Within r²SCAN+rVV10, Co_2/F-TiN(111) (full F layer on the next N sites) (lowest-energy structure found, unreacted with the surface) (remark: this method missed its lab check; rests on an intact structure that is metastable against reacting with the surface; an idealized termination) is found to have an energy gain per atom on clustering of isolated adatoms (positive if clustering is favorable) of 0.44 eV, a binding energy of one atom to the rest of the adsorbed cluster, relative to an isolated adatom (positive if bound) of 0.88 eV and an average energy per atom needed to remove all atoms of the cluster from the surface to vacuum as free atoms of 1.39 eV. Within HSE06+D3(BJ)//r²SCAN+rVV10, Ir_4 adsorbed on TMS-functionalized α-cristobalite SiO2(101) (2.4 O-TMS and 2.4 OH groups per nm²) (lowest-energy structure found, unreacted with the surface) (remark: the same calculation in r2SCAN+rVV10 missed its lab check; may include a change of the surface itself; an atom lies within the surface; rests on an intact structure that is metastable against reacting with the surface; the flat form isn't level) is found to have an energy gain per atom on clustering of isolated adatoms (positive if clustering is favorable) of 1.82 eV, an average energy per atom needed to remove all atoms of the cluster from the surface to vacuum as free atoms of 3.48 eV and a fragmentation energy into adsorbed clusters of 2 and 2 atoms of 3.87 eV. Within rev-vdW-DF2, a 2-atom Ag cluster on Si(111), with one H on each top Si atom (lowest form found, unreacted with the surface) (remark: the same calculation in r2SCAN+rVV10 missed its lab check) is found to have an energy gain per atom on clustering of isolated adatoms (positive if clustering is favorable) of 0.72 eV, a binding energy of one atom to the rest of the adsorbed cluster, relative to an isolated adatom (positive if bound) of 1.43 eV, an E/atom above the bulk metal of 1.58 eV and an average energy per atom needed to remove all atoms of the cluster from the surface to vacuum as free atoms of 1.18 eV.